Calculated properties

Compound & Symmetry & System & Theory & Remark & Result \\
\hline
NH2 adsorbed on Si/Ti-terminated Ti5Si3(0001) & - & in-plane cell area 1.44 nm² & rev-vdW-DF2 & not checked against measurements; the surface itself rearranges; the program warned about an electronic state & average formation energy per adsorbate at a coverage of 12.5 nm⁻², relative to gas-phase NH3 and H2 -0.40 eV \\
the gas-phase protolysis Cu(P(CH3)3)(acac) + HCl → Cu(P(CH3)3)Cl + Hacac & - & Hacac: acetylacetone (enol), acac: acetylacetonate & PW6B95-D3(BJ)//ωB97X-D3(BJ) & the same calculation in ωB97M-V missed its lab check on transition metals' reaction enthalpies & ΔHr(T = 298 K) -49.4 kJ mol⁻¹ \\
Si2N2O & Cmc21 & F on O's site next to a vacancy of N, charge -1, C1 symmetry, atom: the defect's F, with 1 Si as neighbours & HSE06 at r²SCAN's lattice & - & highest single-atom vibrational wavenumber with all other atoms frozen 566 cm⁻¹ \\
In-Ga-O in the amorphous phase (In:Ga at. ratio 1:1) & - & O atom (bonded to 3 In at 2.04 to 2.15 Å), quenched sample no. 6, free of defects & HSE06 on r²SCAN geometries & such values missed their lab check; a learned potential made the glass & nuclear quadrupole coupling constant C_Q of ¹⁷O 3.38 MHz \\
Si & - & pair made of an interstitial oxygen atom and gold at a substitutional site, spin state with total moment 0 μB for defect charge +1 and 1 μB for defect charge 0 & DD-r²SCAN & - & total mass-weighted distortion ΔQ (+1/0) 1.37 amu^½ Å; peak atomic displacement for the +1/0 charge-state pair 0.08 angstrom \\
the gas-phase dissociation CoCp(PMe3) → CoCp + PMe3 & - & - & PBE0-D3(BJ)//ωB97X-D3(BJ) & not checked against measurements & ΔE_diss(0 K) 2.02 eV \\
bilayer BN (0° twist, sliding from Ab Bc to Ab Ca) & - & vertical pressure Pz = 2 GPa, site labels in bottom-up order, uppercase anions & rev-vdW-DF2 & not checked against measurements; this method probably binds layers somewhat too strongly & activation energy for interlayer sliding 6.67 meV per unit cell; interlayer sliding barrier per unit area 1.224 meV/Å^2 \\
N diffusion along the coincidence interface of Cu(111) with Ta-terminated trigonal Ta2N(0001) & - & matched at 13:9 surface cells, rotated by 13.9°, Ta2N strained by -1.2% and -1.2% & GGA-PBEsol & the same calculation in r2SCAN missed its lab check; an idealized interface; some host atoms leave their sites in the lowest form & energy of N in the interstitial position above its ground-state configuration there 0.00 eV \\
InP & - & pair made of a phosphorus vacancy and a beryllium dopant on an indium site, charge state +2, C_3v symmetry & RPBE at r²SCAN's lattice & the defect has a further local mode, which wasn't calculated; further local modes may be missing & ⟨d(Be–P)⟩ (defect Be, 3 neighbors, 64-site cell, 1 k-point) 2.147 angstrom \\
decomposition of surface-bound CH3CH2I to surface-bound C2H5 and I on Ir(111) already carrying 4.8 I adatoms per nm² & - & in-plane cell area 1.03 nm² & optB88-vdW//rev-vdW-DF2 & not checked against measurements & reaction energy E_rxn, non-interacting separate adsorbates -0.60 eV \\
beta-Ga2O3 & C2/m & pair made of an interstitial hydrogen atom and an iron dopant on a gallium site, gallium site having 6 oxygen neighbours, mean distance 2.00 Å, excess of spin-up over spin-down worth 4 μB at charge +2 and 5 μB at charge +1 & HISS & the pair isn't bound at some charges; such values missed their lab check & vertical luminescence energy for conduction-band electron capture, initial defect charge +2 3.60 eV \\
(Li, P) co-doped layered hexagonal AlN with 16.7% Li and 16.7% P on the cation sites, layers held flat & - & no applied stress, one SQS realization with cell contents Al32Li8P8N48 & r²SCAN+rVV10 & - & effective coordination number of Al 4.3; average bond length of Al 1.918 angstrom; effective coordination number of Li 4.4; average bond length of Li 2.025 angstrom; effective coordination number of P 3.9; average bond length of P 1.704 angstrom \\
H_i in a-In-Ga-Zn-O (In:Ga:Zn = 2:2:1) & - & 168-atom cell, configuration 7, Fermi energy at the conduction band edge, ½H2 reference & DD-PBE0 & a learned potential made the glass; the activation energy is too high, to judge by measurements & formation plus migration energy for long-range diffusion, from the lowest-energy site, charge state +1 0.53 eV \\
anatase TiO2 & - & Ar_{i} migration, path: the lowest for long-range travel, charge 0 & r²SCAN & a rival form or path lies close; not checked against measurements & lowest principal value of the migration dipole tensor, P_saddle − ⟨P_ground⟩ with the ground state averaged over its orientations (positive when it dilates the lattice) -6.6 eV; second-largest eigenvalue of the migration dipole tensor P_sad − ⟨Pgs⟩, ground state averaged over its orientations, positive sign for dilation 8.7 eV; largest principal value of the saddle-point elastic dipole tensor relative to the orientationally averaged ground-state dipole tensor (positive for lattice expansion) 17.2 eV \\
second intermediate in the aqueous cleavage of the Ge-O bond of GeF3-OSi(OH)3 (a cluster model of a silicate of Ge) by OH⁻ & - & 3 further explicit waters, etchant at 1 mol/L, associative path; at this point: adduct & B3LYP-D4/C-PCM & - & internuclear distance of the scissile Ge–O bond to the leaving group 1.777 angstrom \\
baddeleyite-type HfO2 & - & pair made of a zirconium dopant on a hafnium site and an aluminum dopant on a hafnium site, charge 0, spin 1/2, about C1 symmetry, nucleus: Al with 6 O at 1.85 to 2.12 Å, part of the defect, 2.12 Å from the atom with the most spin & HSE & a lower, rearranged state exists; the isotropic part lacks core polarization & ²⁷Al principal hyperfine constant Aii (smallest in magnitude) -12.8 MHz; principal ²⁷Al hyperfine coupling of second-largest magnitude -15.3 MHz; aluminum-27 A-tensor principal value with the largest magnitude -15.3 MHz \\
bare (100)-oriented TiN surface & - & ordered monolayer of the carboxylic acid C12H24O3 (R-COOH → RCOO* + ½ H2, R = 11-hydroxyundecyl), coverage 3.2 molecules nm⁻², 2 per surface cell & rev-vdW-DF2 & - & count of tail torsion angles in the gauche state 0 per cell; mean molecule–substrate bond count 2 per molecule; mean d(O_mol–Ti_surf) 2.08 angstrom \\
a Si vacancy near the interface of Al2O3 on 4H-SiC(0001) & - & 1.4 Å into the 4H-SiC from interface 2, the C face, (000-1), of 4H-SiC against Al2O3, at a site bonded to 4 C & HISS & one site in one model; a metastable level in HSE06; the defect moves or rebonds away from this site; includes a wider rearrangement of the stack; not converged with the cell's size; the same calculation in HSE06 missed its lab check & Et − Ev (+2/+1), 4H-SiC 3.33 eV \\
Si diffusion along the Σ7 (321)[-111] symmetric tilt grain boundary in bcc Mo & - & - & RPBE & the same calculation in r2SCAN missed its lab check & migration energy of the Si–vacancy pair on Mo sites along [-111] 1.55 eV; migration energy of the Si–vacancy pair on Mo sites along [1-45] 2.44 eV; Si interstitial/interstitialcy migration energy, [-111] direction 0.28 eV; Si interstitial/interstitialcy migration energy, [1-45] direction 2.92 eV \\
In-Zn-O in the amorphous phase (In:Zn at. ratio 1:1) & - & In atom (bonded to 5 O at 2.10 to 2.22 Å) (the higher in coupling of 2 such), quenched sample no. 7, free of defects & r²SCAN & such values missed their lab check, which had only other elements; a learned potential made the glass & QCC C_Q for In-115 228 MHz; ηQ 0.50 \\
an Al dangling bond (backed by three N) with added F near the interface of Si3N4 on the polar faces of Al0.25Ga0.75N & - & 0.7 Å into the Al0.25Ga0.75N from interface 1, the metal face, (0001), of Al0.25Ga0.75N against Si3N4 & r²SCAN & one site in one model; the site was built around H, so may be tight; a lower structure may be missing; not checked against measurements & energy gain on capture of a free F atom (positive if bound) without change of the charge state 0 6.95 eV; F binding energy Eb (free-atom reference, EF at the Al0.25Ga0.75N VBM, positive = bound) 4.43 eV; energy gain on capture of a neutral F atom from vacuum (Fermi level at the centre of the Al0.25Ga0.75N gap, positive if exothermic) 5.88 eV; F binding energy relative to the gas-phase atom (positive when bound, electron chemical potential at the Al0.25Ga0.75N CBM) 6.95 eV \\
4H-SiC & P63mc & pair made of a carbon vacancy and a phosphorus dopant on a silicon site, at the h site of Si and the k site of C, spin moment 1 μB in charge state 0 and 0 μB in charge state -1 & HISS & such barriers missed their lab check, and real ones can be far lower & height of the crossing point above the initial-state minimum in the configuration coordinate diagram, electron capture at q = 0 0.07 eV; Marcus-theory energy barrier to electron capture, initial charge 0 0.02 eV; activation barrier for capture of a hole at charge -1, Marcus model 1.88 eV \\
amorphous In-Ga-Zn oxide (In:Ga:Zn = 2:1:2) & - & O atom (of those within 4 Å) whose 1s level changes most at an O vacancy (charge 0) & HSE06 on r²SCAN geometries & such values missed their lab check; a learned potential made the glass; some sites may ionize in a larger cell; some sites include a lasting rearrangement of the glass & absolute value of C_Q(¹⁷O), averaged over 27 sites 3.70 MHz; smallest absolute ¹⁷O quadrupole coupling constant C_Q among 27 sites 0.68 MHz; ¹⁷O NMR quadrupolar coupling magnitude abs(C_Q), highest of 27 sites 5.69 MHz; standard deviation (1σ) of the magnitude of the ¹⁷O quadrupolar coupling constant C_Q over 27 sites 1.35 MHz; size of the quadrupole coupling C_Q of ¹⁷O, mean over the 5 sites where it's bonded to 2 In, 1 Ga and 1 Zn 2.50 MHz \\
a-SiO2 surface, OH coverage 4.1 nm⁻² & - & etch step (*O)2Si(OH)2 + HF(g) + HF(g) → (*O)SiF(OH)2 + *OH + HF(g) (HF breaking the Si-O back bond, with a second HF as the proton's relay), starting geometry around one Si atom: Si-O bonds of 1.60, 1.63, 1.64 and 1.64 Å, in a cell of 1.45 nm² & RPBE//r²SCAN+rVV10 & r2SCAN+rVV10 missed its lab check on barriers; a higher saddle may lie on the way; one patch of a glass that a learned potential made; one site of one small amorphous model; the surface is metastable, as it has a lower form & Ea from the adsorbed state 1.44 eV; saddle-point energy relative to the separated reactants 0.88 eV; reverse reaction barrier with the products still adsorbed 1.32 eV \\